{"compound": "free-standing (010) slab of monoclinic (P21/c) ZrO2 with 6 cation layers", "system": "surface loading of 3 H2O for every 27 Å² of each face", "method": "LDA on r2SCAN+rVV10 geometries", "remark": "not checked against measurements", "E − E_ref (ref.: bulk monoclinic P21/c with isolated H2O at 0 K) [meV per cation]": -296.4}
{"compound": "free-standing (001) slab of monoclinic (P21/c) Hf0.5Zr0.5O2 with 6 cation layers", "system": "layered Hf/Zr ordering, 2 adsorbed H2O per face, 27 Å² surface cell", "method": "r2SCAN on r2SCAN+rVV10 geometries", "remark": "not checked against measurements", "E − E_ref (ref.: bulk monoclinic P21/c with isolated H2O at 0 K) [meV per cation]": -24.7, "bulk energy of the parent phase with respect to monoclinic P21/c bulk [meV per cation]": 0.3}
{"compound": "unsupported (100) nanosheet comprising 6 cationic layers of antipolar Pbca-HfO2", "system": "indexed with a = 10.0 Å, b = 5.2 Å, c = 5.0 Å, coverage of 3 H2O per 26 Å² on each surface", "method": "PBEsol on r2SCAN+rVV10 geometries", "remark": "not checked against measurements", "E − E_ref (ref.: bulk monoclinic P21/c with isolated H2O at 0 K) [meV per cation]": -107.1, "bulk energy of the parent phase with respect to monoclinic P21/c bulk [meV per cation]": 42.3}